Simulation summary

* CsTlTe (space group P3m1), (11-20) surface, 7.5 Å film: r2SCAN+SOC electron affinity 2.19 eV
* BaCaTe4 (space group P4/nbm), (100) surface, 3.4 Å film: DFT (r2SCAN) electron affinity 3.67 eV